Within SCAN+rVV10, rhombohedral MgSe (magnesium selenide) [R3m] (+2% uniaxial strain along [1-100]) is found to have a ΔE vs. the undeformed cell of 1.527 meV/atom and an applied uniaxial stress (σ > 0 for tension) of 1.000 GPa.